{"compound": "gas-phase dissociative ionization e⁻ + InMe(vinyl) → In(vinyl)⁺ + CH3 + 2 e⁻", "method": "PBE0-D3(BJ)//ωB97X-D3(BJ)", "remark": "not checked against measurements", "thermodynamic threshold (T = 0 K) [eV]": 8.47}
{"compound": "gas-phase electron-impact dissociative ionization e + SiH(OH)₃ → Si(OH)₃⁺ + H + 2e", "method": "B2GP-PLYP-D3(BJ)//ωB97X-D3(BJ)", "remark": "not checked against measurements", "thermodynamic threshold (T = 0 K) [eV]": 10.72}
{"compound": "electron-attachment-induced OH loss from gas-phase SnH₂(OH)₂ giving SnH₂(OH)⁻", "method": "ωB97M-V//ωB97X-D3(BJ)", "remark": "not checked against measurements", "thermodynamic threshold (T = 0 K) [eV]": 1.87}
{"compound": "gas-phase ion-pair formation e⁻ + ZnCl2(NCMe) → ZnCl2⁻ + MeCN⁺ + e⁻", "system": "NCMe: acetonitrile", "method": "r2SCAN-D4//ωB97X-D3(BJ)", "remark": "not checked against measurements", "thermodynamic threshold (T = 0 K) [eV]": 11.12}
{"compound": "gas-phase dissociative electron attachment e⁻ + YCl3(NHMe2) → YCl2(NHMe2) + Cl⁻", "method": "r2SCAN-D4//ωB97X-D3(BJ)", "remark": "not checked against measurements", "thermodynamic threshold (T = 0 K) [eV]": 2.12}
{"compound": "gas-phase electron-impact dissociative ionization e + SnF₂(OH)₂ → SnF(OH)₂⁺ + F + 2e", "method": "B2GP-PLYP-D3(BJ)//ωB97X-D3(BJ)", "remark": "not checked against measurements", "thermodynamic threshold (T = 0 K) [eV]": 13.36}
{"compound": "the gas-phase dissociative ionization e⁻ + Me-amd → CH3NCNCH3 + CH3⁺ + 2 e⁻", "system": "parent molecule: the neutral radical of the N,N'-dimethylacetamidinato ligand", "method": "CCSD(T)//ωB97X-D3(BJ)", "remark": "not checked against measurements", "thermodynamic threshold (T = 0 K) [eV]": 10.92}
{"compound": "the gas-phase dissociative ionization e⁻ + Si(NHtBu)2 → Si(NHtBu) + NHtBu⁺ (rearranged) + 2 e⁻", "method": "PBE0-D3(BJ)//ωB97X-D3(BJ)", "remark": "not checked against measurements", "thermodynamic threshold (T = 0 K) [eV]": 8.75}
{"compound": "gas-phase electron-impact dissociative ionization e + CHI₃ → CI₃⁺ + H + 2e", "method": "PBE0-D3(BJ)//ωB97X-D3(BJ)", "thermodynamic threshold (T = 0 K) [eV]": 11.18}
{"compound": "I-loss channel forming SnClI⁻ in DEA to gaseous SnClI₂", "method": "PBE0-D3(BJ)//ωB97X-D3(BJ)", "remark": "not checked against measurements", "thermodynamic threshold (T = 0 K) [eV]": -0.74}
{"compound": "dissociative attachment reaction e⁻ + La(CF₃)₂(g) → La(CF₃)⁻(g, rearranged) + CF₃(g)", "method": "r2SCAN-D4//ωB97X-D3(BJ)", "remark": "not checked against measurements; the neutral has a lower form", "thermodynamic threshold (T = 0 K) [eV]": 0.49}
{"compound": "gas-phase dissociative electron attachment e⁻ + BEtCl → BCl⁻ + C2H5", "method": "r2SCAN-D4//ωB97X-D3(BJ)", "remark": "not checked against measurements", "thermodynamic threshold (T = 0 K) [eV]": 2.61}